Calculated properties

According to SCAN, BaAl2TiO6 (space group #155) (remark: doubtful: it includes the strain energy of another functional's geometry) has a formation energy from the elements of -3.04 eV atom⁻¹.

At the TPSS level, SrBi2S4 (space group #63) (remark: doubtful: it includes the strain energy of another functional's geometry) shows a formation energy from the elements of -0.93 eV atom⁻¹.

According to HSE06, ZrNi2Cu3 (space group #191) (remark: doubtful: it includes the strain energy of another functional's geometry) has a formation energy from the elements of -0.12 eV atom⁻¹.

At the LDA level, arsenic sulfoiodide (AsSI) (space group #2) (remark: doubtful: it includes the strain energy of another functional's geometry) shows a formation energy from the elements of -0.37 eV atom⁻¹.